According to DFT-r2SCAN, Y4ScGa3C4O4 in Pm has an average volume per atom of 14.1 Å^3/atom. According to r²SCAN+D4, the tetragonal ordered CuIn0.5Al0.5Te2(1 0 0) surface in I-4, tetragonal (slab thickness = 9.1 Å) has an ionization potential (IP) of 4.86 eV.